First-principles data

Formula, Space group, Method, Result, experiment
Na5TaO5, C2/c, "r²SCAN, of the electrons alone, at long wavelengths", real part of the refractive index 1.662; double refraction 0.084, -
BiPaO4, R-3m, DFT (r2SCAN), magnetic moment 0.00 μB/atom, -
SrPtRh2O6, C2/m, DFT (r2SCAN), theoretical density 6.94 g cm⁻³; E_hull (compound itself excluded from the hull) 26 meV per atom; cohesive energy per atom 4.88 eV per atom, -
CsNaP₂, No. 19, r²SCAN+rVV10, formation energy from the elements -0.50 eV per atom, -
SnNbS₂, No. 187, DFT (r2SCAN), theoretical density 5.42 g cm⁻³; E_hull (compound itself excluded from the hull) 2 meV per atom; cohesive energy per atom 4.88 eV per atom; DOS at the Fermi level 0.29 per eV per atom, "SnNbS2 (P63/mmc): density 5.51 g/cm³ (X-ray density, X-ray powder diffraction)"
Ba₃Pb₅S₈, No. 1, r²SCAN+rVV10, formation energy from the elements -1.33 eV per atom, -
BaW₂P₂, No. 139, DFT (r2SCAN), magnetic moment 0.00 μB/atom, -
HfNCl, No. 166, HSE06+D3, theoretical bandgap energy 3.19 eV, "band gap 3.5 eV (β, indirect, approximate)"
KCu₄P₂, No. 65, r²SCAN+rVV10, theoretical density 4.97 g cm⁻³; E_hull (compound itself excluded from the hull) 37 meV per atom; cohesive energy per atom 3.72 eV per atom; DOS at the Fermi level 0.34 per eV per atom, -
CaLa₂Se₄, No. 122, r²SCAN+rVV10, theoretical density 5.75 g cm⁻³; E_hull (compound itself excluded from the hull) 6 meV per atom; cohesive energy per atom 5.41 eV per atom, -
TiPd₈, No. 139, DFT (r2SCAN), magnetic moment 0.00 μB/atom, -
BaSrAu2Si2, P-6m2, DFT (r2SCAN), theoretical density 7.24 g cm⁻³; cohesive energy per atom 4.02 eV per atom; DOS at the Fermi level 0.537 per eV per atom, -